First-principles data

At the HSE06 with spin–orbit coupling level, holes in Li6TeO6 [R-3] shows a largest ratio of power factor to scattering time at room temperature of 28 ×10¹⁰ W/(m K² s), a largest ratio of power factor to scattering time at 600 K of 30 ×10¹⁰ W/(m K² s) and a largest ratio of power factor to scattering time at 900 K of 29 ×10¹⁰ W/(m K² s).
At the r2SCAN+rVV10 level, alpha-TiNI [Pmmn] shows an enthalpy of formation of -1.39 eV/atom.
According to HSE06 with spin–orbit coupling, Ag2Bi2O2SeS [P4mm] has a thermopower S (undoped, T = 600 K) of -306 uV/K and a thermopower S (undoped, T = 900 K) of -241 uV/K.
At the HSE06 level, Ba 3d5/2 core electrons in Ni2BaP4 [I4/mmm] shows an electron binding energy with the Fermi level taken as zero of 775.43 eV.
At the r2SCAN+U and HSE06 level, CrP2O7 [P2_1] shows a largest squared electromechanical coupling factor for thickness-shear vibration of 1.9 %, a highest transverse thin-film piezoelectric coefficient e_31,f of 0.42 C/m² and a highest figure of merit for piezoelectric energy harvesting of 2.4 GPa.
At the r2SCAN with spin–orbit coupling level, p-type carriers in Bi2O3 [P2_1/c] shows a 300 K Seebeck coefficient when doped to 1e+18 carriers per cubic centimeter of 629 uV/K, a 300 K Seebeck coefficient when doped to 1e+19 carriers per cubic centimeter of 432 uV/K, a 300 K Seebeck coefficient when doped to 1e+20 carriers per cubic centimeter of 238 uV/K and a 300 K Seebeck coefficient when doped to 1e+21 carriers per cubic centimeter of 65 uV/K.
According to r2SCAN+rVV10, Be2MgTe3 [Cc] (at a temperature of 600 K) has an ω at 50% κ_ph accumulation (100 nm grains) of 67 cm^-1 and an ω at 90% κ_ph accumulation (100 nm grains) of 112 cm^-1.
At the r2SCAN level, ScTaO4 [P21/c] shows a ΔE_hull of 27 meV atom⁻¹, an energy of cohesion of 7.35 eV/atom, a ρ_calc of 6.76 g/cc and a spin-orbit-corrected formation energy per atom of -3.452 eV/atom.
At the r2SCAN level, Ta2O5 [Pmmn] shows a low-frequency dielectric constant of 39.1. In the lab, Ta2O5 (phase not stated) shows a static permittivity of 25 (bulk material).
According to r2SCAN, BeAg2SiSe4 [I-4] has a piezoelectric stress coefficient e_33 maximized over crystal orientation of 0.25 C/m², an absolute value of the hydrostatic piezoelectric charge coefficient of 0.0 pC/N, a longitudinal piezoelectric g constant maximised over direction of 73.7 mV m/N, a max. thickness-mode k² of 0.7 %, a highest transverse thin-film piezoelectric coefficient e_31,f of 0.36 C/m² and a highest figure of merit for piezoelectric energy harvesting of 1.6 GPa.
According to r2SCAN with spin–orbit coupling, InSbTe3 [R3m] (remark: The undoped crystal's own electrons and holes change the coefficient by 10 μV/K or more up to 10¹⁹ per cm³ at 300 K, up to 10²⁰ at 600 K and up to 10²⁰ at 900 K, and the second set's often at heavier doping and lower temperature too. Those values, of which some even have their sign reversed, hang on the overlap, and on giving electrons and holes the same relaxation time. r2SCAN can close a real gap. HSE06 gives these bands a gap of 0.12 eV) has an intrinsic conductivity normalised by the relaxation time τ at room temperature of 2.7 ×10¹⁸ per Ω m s, an intrinsic conductivity normalised by the relaxation time τ at 600 K of 6.5 ×10¹⁸ per Ω m s and an intrinsic conductivity normalised by the relaxation time τ at 900 K of 12 ×10¹⁸ per Ω m s.
According to r2SCAN and r2SCAN+rVV10, HgMgTe2 [I-42d] has a largest component of the Pockels tensor of 11.9 pm/V, a max. electro-optic FOM (n³r) of 248 pm/V and a highest n³r normalized by the relative permittivity in the field direction of 18.6 pm/V.
According to r2SCAN, La3BeInS7 [P63] (at 300 K) has a κ_L along a in a single 100 nm grain of 1.0 W/m-K, a single-grain lattice thermal conductivity κ_l (b axis, 100 nm grain) of 1.0 W/m-K and an intragranular κ_lat along the c axis (grain size 100 nm) of 1.7 W/m-K.
According to HSE06 with spin–orbit coupling, conduction electrons in ZnHg2Te3 [Cc] has a largest ratio of power factor to scattering time at room temperature of 0.71 ×10¹⁰ W/(m K² s), a largest ratio of power factor to scattering time at 600 K of 2.0 ×10¹⁰ W/(m K² s) and a largest ratio of power factor to scattering time at 900 K of 3.8 ×10¹⁰ W/(m K² s).
At the r2SCAN level, PbK2P4O12 [I-4] shows a piezoelectric stress coefficient e_33 maximized over crystal orientation of 0.39 C/m², a maximum longitudinal piezoelectric strain coefficient of 11.5 pC/N, a largest shear component of the piezoelectric strain tensor of 37.4 pC/N, an absolute value of the hydrostatic piezoelectric charge coefficient of 0.0 pC/N, a longitudinal piezoelectric g constant maximised over direction of 124 mV m/N and a max. thickness-mode k² of 3.2 %.
According to r2SCAN+U, TiYO3 [Cc] (at a temperature of 600 K) has a lattice thermal conductivity along the a axis of 2.6 W/m-K, a lattice contribution to the b-axis thermal conductivity of 2.4 W/m-K and a κ_ph ∥ c of 3.6 W/m-K.